Computed values

r2SCAN+SOC predicts that Al$_4$Hf$_2$NbC$_6$ in R-3m, #166 has a density of states within about 0.4 eV of the Fermi energy of 0.174 states/eV per atom. optB88-vdW gives the MgLuAlO$_4$(11-20) surface in R3m, #160 (6.7 Å film) a valence band maximum below the vacuum level of 5.70 eV. MVS predicts that the LaCuGe$_2$(0 0 1) surface in Cmcm, #63 (8.4 Å film) has an electron work function of 3.84 eV. DFT-HSE06 gives a (100)-cut slab of CaPd$_4$In$_2$ (about 8 Å thick (on the ordered crystal's own axes), with Tl for the outermost In) a theoretical band gap of 0.00 eV. HSE03 gives the RuCoNi(1 1 0) surface in I4mm, #107 (10.8 Å film) a density of states within about 0.2 eV of the Fermi energy of 0.456 states/eV per atom, a spin polarisation near the Fermi level of -23.99 % and a largest local spin magnetic moment μ$_{spin}$ of 2.387 Bohr magnetons. DFT-HSE06 predicts that a neutral Al vacancy (next to 1 As and 3 P) in GaAl3P3As in Cm (32-atom cell) has a theoretical largest gap near E$_F$ of 1.903 eV and a theoretical energy of the lowest unoccupied state relative to the highest occupied state of 0.000 eV. OFR2 predicts that Mg2Y6C in C2/m (remark: doubtful: it includes the strain energy of another functional's geometry) has a formation energy from the elements of -0.20 eV atom⁻¹. rVV10 gives a phosphorus substitutional on carbon (site 1 of 4) in ordered Hf$_{0.875}$Ti$_{0.125}$C in P4/mmm, #123 (1 in 16) (remark: doubtful: it includes the strain energy of another functional's geometry) an energy of substitution of 0.82 eV. r2SCAN+rVV10 gives a strontium substitutional on calcium (next to 10 Ag and 8 Zn) in Ca$_2$Ag$_5$Zn$_5$ in Pmmm, #47 (1 in 4) an energy of substitution of 0.02 eV. DFT-PBEsol predicts that NaCu$_3$Hg$_2$Ge$_2$S$_8$ in C2, #5 has a formation energy from the elements of -0.39 eV atom⁻¹. GAM predicts that SrSc2In3 in P4/mmm (remark: doubtful: it includes the strain energy of another functional's geometry) has a formation energy from the elements of -0.28 eV atom⁻¹. N12 gives a neutral hydrogen interstitial defect in Hf$_3$S$_4$Te$_2$ in P-3m1, #164 (36-atom cell, from the pure elements) (remark: doubtful: it includes the strain energy of another functional's geometry) a ΔE$_f$ of 0.91 eV. DFT-r2SCAN predicts that RbTiSe2 in C2/c (remark: doubtful) has an electron effective mass m* of 1.88 mₑ. DFT-r2SCAN gives a neutral missing iron atom (next to 3 Fe and 9 Ni) in Fe$_4$PdNi$_7$ in P-1, #2 (24-atom cell, from the pure elements) a ΔE$_f$ of 1.73 eV. WC predicts that a neutral missing ruthenium atom in Ti$_2$MoRu in P4/mmm, #123 (32-atom cell) has a density of states within about 0.4 eV of the Fermi energy of 0.969 states/eV per atom. r2SCAN+rVV10 gives a neutral missing iron atom in HfFe$_4$Pd in F-43m, #216 (24-atom cell) a density of states within about 0.4 eV of the Fermi energy of 0.685 states/eV per atom, a spin polarisation near the Fermi level of -53.84 %, a total spin moment m$_s$ of the cell of 36.42 Bohr magnetons and a largest local spin magnetic moment μ$_{spin}$ of 2.775 Bohr magnetons. PET-MAD-S 1.6 (machine-learned potential) gives the γ-zirconium monohydride(1 0 1) surface (5.4 Å film) a γ$_{surf}$ of 1.60 J/m2. DFT-PBEsol predicts that neutral interstitial silicon in LaRhPdSi$_2$ in I-4m2, #119 (25-atom cell, from the pure elements) has a ΔE$_f$ of 2.59 eV. rMS-RPBEl predicts that neutral scandium on the selenium site (next to 1 Ca and 5 Sc) in CaScSe$_2$ in P4/nmm, #129 (32-atom cell, from the pure elements) (remark: doubtful: it includes the strain energy of another functional's geometry) has a ΔE$_f$ of 6.48 eV. DFT-HSE06 predicts that the Ni$_2$H(10-10) surface in P-3m1, #164 (10.9 Å film) (remark: doubtful) has an electron work function of 3.44 eV. r2SCAN+D3(BJ) gives a 2D slab of W2ReS3Se3 in Cm, No. 8 (1 layer) a density of states within about 0.2 eV of the Fermi energy of 0.459 states/eV per atom. DFT-r2SCAN predicts that a silver substitutional on bismuth (6-fold site) in pilsenite (Bi$_4$Te$_3$) (1 in 16) has an energy of substitution of 0.65 eV. DFT-HSE06 gives the (10-11) surface of Ru4Rh in P-3m1 (9.3 Å film) a theoretical band gap of 0.00 eV. DFT (LDA) gives the Fe$_2$PdNi(1 0 0) surface in I4/mmm, #139 (9.0 Å film) a density of states within about 0.2 eV of the Fermi energy of 0.886 states/eV per atom, a spin polarisation near the Fermi level of -61.87 % and a largest local spin magnetic moment μ$_{spin}$ of 2.928 Bohr magnetons. DFT-HSE06 gives a sulfur substitutional on boron (site 3 of 3) in hP12-tungsten diboride (1 in 32) a density of states within about 0.4 eV of the Fermi energy of 0.212 states/eV per atom. MACE-MPA-0 (machine-learned potential) predicts that Ti$_3$RuZn$_2$ in P4/mmm, #123 has a G$_{VRH}$ of 63.93 GPa, an E$_{Hill}$ of 165.5 GPa, an elastic constant C$_{11}$ of 200.7 GPa, an elastic constant C$_{12}$ of 118.2 GPa, an elastic constant C$_{13}$ of 100.9 GPa and an elastic constant C$_{33}$ of 174.4 GPa. DFT-r2SCAN gives Y$_2$Co$_2$Ga in Cmmm, #65 (remark: doubtful) a mean atomic volume of 19.4 A^3/atom. DFT (LDA) gives a neutral Se-on-S antisite (site 1 of 5) in Mo4S5Se3 in P3m1 (36-atom cell, from the pure elements) (remark: doubtful: it includes the strain energy of another functional's geometry) a ΔE$_f$ of 0.65 eV. DFT (LDA) predicts that the (110) surface of Mn3Pt2Ni5 in Pmmm (4.2 Å film) has a density of states within about 0.2 eV of the Fermi energy of 1.288 states/eV per atom, a spin polarisation near the Fermi level of -33.82 % and a largest local spin magnetic moment μ$_{spin}$ of 3.871 Bohr magnetons. SCAN+rVV10 gives neutral aluminum on the lanthanum site in La$_2$Ag$_3$GaAl$_4$ in P-4m2, #115 (30-atom cell) a density of states within about 0.4 eV of the Fermi energy of 0.421 states/eV per atom. GFN1-xTB (tight binding) predicts that NbW2Se6 in Cm has a density of states within about 0.4 eV of the Fermi energy of 0.497 states/eV per atom. DFT-r2SCAN predicts that a substitutional cadmium dopant (site 1 of 2) in zinc metal (Zn) in R-3m, #166 (8.33% Cd) (remark: doubtful: the k-mesh, or the interpolation on it, may be too coarse) has a lattice parameter a of 2.614 angstrom, a c of 23.53 angstrom, a ⟨d⟩ from the doped site to its 12 NNs of 2.851 angstrom and a ΔV$_{atom}$/V$_{atom}$ of 8.933 %.